Relaxed structures from a DFT study of the gas-phase oxidative addition Rh(EtCp) + H2O → RhH(EtCp)(OH)

They can include metastable forms and fragments. Learned potentials proposed many of the starting structures.

A free molecule (7 C, 11 H, 1 O and 1 Rh atoms, singlet), relaxed in ωB97X-D3(BJ):
20
pbc="F F F"
Rh 0.886 -0.982 -0.604
C 0.339 2.304 0.705
H -0.219 2.736 -0.141
H 0.517 3.111 1.431
H 1.311 1.956 0.322
C -0.428 1.153 1.356
H -1.412 1.508 1.714
H 0.114 0.789 2.243
C -0.663 -0.014 0.439
C -1.097 0.064 -0.955
H -1.208 0.981 -1.532
C -1.214 -1.233 -1.441
H -1.436 -1.521 -2.468
C -0.887 -2.155 -0.36
H -0.893 -3.242 -0.433
C -0.663 -1.397 0.816
H -0.426 -1.787 1.805
H 2.037 -1.481 0.339
O 2.227 -0.307 -1.78
H 3.118 -0.483 -1.457

The reactants' complex (7 C, 11 H, 1 O and 1 Rh atoms, triplet), relaxed in ωB97X-D3(BJ):
20
pbc="F F F"
Rh 1.152 -0.308 -0.597
C -2.475 -0.353 -1.061
H -2.585 -1.329 -0.563
H -3.457 -0.076 -1.475
H -1.769 -0.485 -1.897
C -1.962 0.712 -0.092
H -1.888 1.681 -0.612
H -2.701 0.855 0.718
C -0.623 0.396 0.521
C -0.201 -0.864 1.065
H -0.789 -1.783 1.079
C 1.088 -0.689 1.663
H 1.66 -1.457 2.183
C 1.469 0.672 1.494
H 2.395 1.128 1.846
C 0.422 1.34 0.789
H 0.394 2.399 0.531
O 2.955 -0.453 -1.985
H 3.677 -0.017 -1.514
H 3.239 -1.37 -2.096
